{"compound": "Ca3As4", "space_group": "Fdd2, #43", "method": "r2SCAN+rVV10 shifted to the HSE06 gap", "computed onset above band gap [eV]": 0.42, "onset of direct absorption at 10 per μm [eV]": 1.69, "direct absorption at 589 nm [per μm]": 28, "efficiency of an ideal solar cell 0.5 μm thick by direct absorption [%]": 21.4}
{"compound": "AgLa5Se8", "space_group": "I-4, #82", "method": "r2SCAN+rVV10 shifted to the HSE06 gap", "computed onset above band gap [eV]": 0.35, "onset of direct absorption at 10 per μm [eV]": 2.70, "direct absorption at 589 nm [per μm]": 0.00, "efficiency of an ideal solar cell 0.5 μm thick by direct absorption [%]": 11.9}
{"compound": "BiTm2Tl3Te6", "space_group": "C2/m, #12", "method": "r2SCAN+rVV10 shifted to the HSE06 gap", "remark": "4f levels left out", "computed onset above band gap [eV]": 0.94, "onset of direct absorption at 10 per μm [eV]": 2.21, "direct absorption at 589 nm [per μm]": 6.2, "efficiency of an ideal solar cell 0.5 μm thick by direct absorption [%]": 10.3}
{"compound": "Eu2ThH8", "space_group": "Immm", "method": "r2SCAN shifted to the HSE06 gap", "computed onset above band gap [eV]": 0.32, "onset of direct absorption at 10 per μm [eV]": 1.41, "direct absorption at 589 nm [per μm]": 18, "efficiency of an ideal solar cell 0.5 μm thick by direct absorption [%]": 22.0}